Computed values

Within r2SCAN meta-GGA, Ba2Rh2Sn (C2/c) is found to have a density of 7.46 g/cm³, an energy above competing phases of -4 meV/atom, a cohesive energy of 4.14 eV/atom and a states at Fermi level of 0.59 per eV per atom.